First-principles data

When ZrSnO₄ in Cmmm, #65 is calculated with HSE06, the magnetic moment is 0.0 μB/atom.
We ran r2SCAN on Fe₃₁Cu in Fm3̄m, #225 and found that its magnetic moment is 2.6 μB/atom.
When Dy₃Al in P6₃/mmc, #194 is calculated with r2SCAN (remark: 4f moments left out), the magnetic moment is 0.0 μB/atom.
We ran HSE06 on Tl₂GeS₃ in P1̄, #2 and found that its magnetic moment is 0.0 μB/atom.
We ran r2SCANh on YBi₇Si₈O₂₈ in C2, #5 and found that its magnetic moment is 0.0 μB/atom.
We ran r2SCAN on Ho₂Al₃ in Fdd2, #43 (remark: 4f moments left out) and found that its magnetic moment is 0.0 μB/atom.
When ordered Hf₀.₂₅Ti₀.₇₅ in P6/mmm, #191 is calculated with r2SCAN+rVV10, the magnetic moment is 0.0 μB/atom.
We ran r2SCAN on ZrRh₃₆Sn₂₃ in R3, #146 and found that its magnetic moment is 0.0 μB/atom.
We ran r2SCAN on CoRh₂Se₄ in C2/m, #12 and found that its magnetic moment is 0.0 μB/atom.
When ZnGa₂SnAs₄ in I4̄2m, #121 is calculated with r2SCAN+rVV10, the magnetic moment is 0.0 μB/atom.
When NdCo₉Si₂ in I4₁/amd, #141 is calculated with r2SCAN (remark: 4f moments left out), the magnetic moment is 1.1 μB/atom. Measurements on NdCo9Si2 (I41/amd) find a saturation moment per atom of 0.925 μB (BaCd11-derived tetragonal, 4.2 K).
When RbGa₇ in R3̄m, #166 is calculated with r2SCAN, the magnetic moment is 0.0 μB/atom.
When Ba₈Ca₇HgMo₈F₅₆ in P1, #1 is calculated with r2SCAN+U (remark: the magnetic order is undecided), the magnetic moment is 0.3 μB/atom.
We ran r2SCAN+rVV10 on La₉As₅O₅ in P4/n, #85 and found that its magnetic moment is 0.0 μB/atom.
We ran r2SCAN on Sr₁₀Fe₁₀O₂₉ in Pmmm, #47 and found that its magnetic moment is 0.0 μB/atom.
When Ti₃Si in Cmcm, #63 is calculated with PBEsol, the magnetic moment is 0.0 μB/atom.
When BiMn₂O₆ in P3̄1m, #162 is calculated with r2SCAN+rVV10, the magnetic moment is 0.6 μB/atom.
We ran r2SCAN+rVV10 on Ra₅Nb₄O₁₅ in P3̄m1, #164 and found that its magnetic moment is 0.0 μB/atom.
We ran r2SCAN on K₃YSi₂O₇ in P6₃/mmc, #194 and found that its magnetic moment is 0.0 μB/atom.
We ran vdW-DF3-opt2 on Bi₂TeS₂ in R3m, #160 and found that its magnetic moment is 0.0 μB/atom.
We ran r2SCAN+rVV10 on Ni2In9 in P6/mmm and found that its magnetic moment is 0.0 μB/atom.
We ran r2SCAN on Co₃Ni₇ in C2/m, #12 and found that its magnetic moment is 1.1 μB/atom.
When TiMnPt₂ in P4/mmm, #123 is calculated with r2SCAN, the magnetic moment is 0.2 μB/atom.
We ran r2SCAN+rVV10 on Cs3AuGe4 in Pmmn and found that its magnetic moment is 0.0 μB/atom.
We ran r2SCAN+rVV10 on As4S4 in C2/c and found that its magnetic moment is 0.0 μB/atom.
We ran r2SCAN on Li3Y2Rh4 in P-3m1 and found that its magnetic moment is 0.0 μB/atom.
When NbW₄ in C2/m, #12 is calculated with r2SCAN, the magnetic moment is 0.0 μB/atom.
When NdCoSi₂ in Cmcm, #63 is calculated with r2SCAN (remark: 4f moments left out), the magnetic moment is 0.0 μB/atom.
When LaNiBiO in P4/nmm is calculated with r2SCAN, the magnetic moment is 0.0 μB/atom.
We ran r2SCAN+rVV10 on Ca₂Zn₃Ga₅ in Ibam, #72 and found that its magnetic moment is 0.0 μB/atom.
When Mn5Co24 in I-43m is calculated with r2SCAN, the magnetic moment is 2.1 μB/atom.
When MgHg₂Te₂S in Cmc2₁, #36 is calculated with r2SCAN+rVV10, the magnetic moment is 0.0 μB/atom.